formula, space group, case, observed, theory, remark, result
TlCuCd2Sb2Se2S4, I-42m, -, -, HSE, -, calculated min. direct gap 2.06 eV
sulfur(IV) fluoride (SF4), Fdd2, -, -, r2SCAN+rVV10, -, density 2.47 g cm⁻³; energy above the convex hull of competing phases 66 meV atom⁻¹; cohesive energy of the solid 3.09 eV/atom
Zn4Be3Ge3O13, P-43n, (110) face, -, r²SCAN, -, ionization potential 7.18 eV
Au3AsS3, P-3m1, -, -, "derived from AMSET without the carriers' screening of phonons (r2SCAN's bands fitted to HSE06's, with spin-orbit coupling), and from the phonons' Boltzmann equation (r2SCAN+rVV10)", -, peak n-type ZT at 600 K with the lattice thermal conductivity scaled from 300 K 0.92
YIrSeS2, Pnma, "gap: HSE06, wavelength: 800, thickness: 500", -, r²SCAN, -, calculated Kane parameter Ep for the transition across the lowest direct bandgap 0.07 eV
Tl3Er7In6O24, R-3, -, -, r²SCAN, -, density 8.48 g cm⁻³; energy above the convex hull of competing phases 33 meV atom⁻¹
Er2W3O12, Ia-3d, -, -, PBE0, 4f moments left out, magnetization M 0.00 μ_B/atom
iron orthovanadate (FeVO4), I4_1md, -, FeVO4 (P-1): formation enthalpy -277.72 kcal/mol (298 K), r2SCAN+U, -, heat of formation -1.98 eV/atom
BaMg6Si2As2, R-3m, temperature: 300, -, "Boltzmann equation in PET-MAD, on a structure that the potential relaxed and DFT didn't", -, "Tr(κL)/3 at 300 K (BTE, ML interatomic potential) 4.14 W/m-K; largest principal value of the lattice thermal conductivity tensor at 300 K (machine learning interatomic potential, phonon BTE) 5.07 W/m-K; lowest directional lattice thermal conductivity at 300 K from the Boltzmann transport equation with a machine-learning interatomic potential 2.29 W/m-K; MLIP-based Boltzmann-transport lattice thermal conductivity anisotropy (highest/lowest direction) at 300 K 2.21; MLIP-BTE average κ_lat at 300 K with no isotope scattering 4.25 W/m-K; MLIP-BTE average phonon linewidth normalized by frequency at 300 K 1.27 %"
calcium magnesium telluride CaMgTe2, R-3m, -, -, G0W0 from r2SCAN (with r2SCAN's spin-orbit coupling added), -, calculated G0W0+SOC direct band gap 3.79 eV; calculated difference between the direct and fundamental band gaps (G0W0+SOC) 0.77 eV
BeB2O4, R-3, -, -, B3LYP, -, calculated band gap Eg 9.89 eV
LaP3N6, Pa-3, -, -, r²SCAN, -, calculated min. direct gap 3.30 eV
Pb6S5, C2/m, -, -, r2SCAN+rVV10, -, average volume per atom 27.2 Å³/atom
calcium dioxide (CaO2), C2/c, -, -, "r2SCAN, Reuss's bound at 300 K", -, bulk modulus in the Reuss approximation at T = 300 K from the r2SCAN meta-GGA 93.3 GPa
LiLaMg2 intermetallic, Fm-3m, (311) face, -, r²SCAN, -, specific surface energy 0.79 J m⁻²
Rb3Zn4As4Br, P4/mmm, (104) face, -, r²SCAN, -, vacuum work function 4.02 eV